Calculated properties

Task: estimate the PBEsol with spin-orbit coupling result for rock salt hafnium(IV) carbide.
Answer: inversion energy by PBEsol (negative if inverted) -2.05 eV